MgAl<sub>2</sub>GeN<sub>4</sub> [I-42m], for T = 600 K
functional: r2SCAN meta-GGA
median mean free path (MFP) of heat-conducting phonons: 68 nm
median speed of heat-carrying phonons: 5.4 km s⁻¹
κ-weighted median phonon relaxation time: 12 ps

LuAgSi [P-62m]
functional: r2SCAN meta-GGA
energy below which phonons contribute half of the electrical resistivity at 77 K: 12 meV

MgPdAu2 [P4/mmm]
functional: r2SCAN meta-GGA
electron-phonon interaction constant λ<sub>el</sub>-ph: 0.13
Σλ_ν/λ for the three lowest phonon branches (ν = 1–3): 46 %
superconducting transition temperature: 0.00 K
anisotropic T<sub>c</sub>: 0.00 K
electronic heat capacity coefficient renormalised by electron-phonon coupling: 1.9 mJ/(K² mol of formula units)
D(E<sub>F</sub>) including both spins: 0.18 per eV per atom

Ba3GaS4Br [Pnma]
functional: r2SCAN+rVV10
root-mean-square displacement of Ba along one axis at 0 K: 0.042 Å
root-mean-square displacement of Ga along one axis at 0 K: 0.042 Å
root-mean-square displacement of S along one axis at 0 K: 0.059 Å
root-mean-square displacement of Br along one axis at 0 K: 0.050 Å